| formula | method | remark | result |
|---|---|---|---|
| film of BaMg2Bi2(0001) (P-3m1) on CdSe(10-10) (P63mc) | r2SCAN+rVV10 | - | work of separation 0.68 J/m²; shortest distance across 2.58 Å; interface dipole -1.25 eV |
| Ti3AlC2/AlSb(001) Schottky junction | r²SCAN | - | interface energy 0.97 J/m² |
| interface of β-AlInxGa1−xO3 (x = 0.25) with β-(AlxGa1−x)2O3 (x = 0.125), strained to β-Al0.25Ga1.75O3 (−201) | a dielectric-dependent hybrid+SOC | - | electron barrier from the first layer into the second -0.449 eV; computed first layer's gap 5.776 eV; computed second layer's gap 5.306 eV |
| film of YZn(110) (Pm-3m) on ZnSe2(110) (Pa-3) | r2SCAN+rVV10 | this method failed a lab check: work of separation | work of separation 3.31 J/m² |